DFT results

α-cristobalite SiO2(101) with 4.9 NH2 per nm², O atom (in O2; bonded to O; accepting an H bond from N) of reacted O3 (split into H2NO (with NH2 from the slab, with no bond to the surface) and O2 (on Si)), coverage 0.61 per nm²; r2SCAN+rVV10 (remark: one of several forms of this termination; the surface is metastable, as it has a lower form; other products may be lower); interatomic distance between bonded O atoms: 1.42 angstrom; hydrogen-bond distance to the H of the donor N–H group: 2.01 angstrom; vertical offset Δz from the highest non-H atom of the pre-adsorption surface: 0.8 angstrom
amorphous HfO2 bearing 6.7 fluorine atoms per square nanometer, O atom (bonded to O and 2 Hf of the surface) of adsorbed atomic O, adsorbed at a surface density of 0.84 × 10¹⁴ per cm²; r2SCAN+rVV10 (remark: one small patch, and a learned potential made the glass; the surface is metastable, as it has a lower form; a bond of the surface opens); distance from O to the surface O atom it is bonded to: 1.47 angstrom; length of the shortest bond from oxygen to surface hafnium: 2.15 angstrom; length of the longest bond from oxygen to surface hafnium: 2.19 angstrom; vertical offset Δz from the highest non-H atom of the pre-adsorption surface: -2.3 angstrom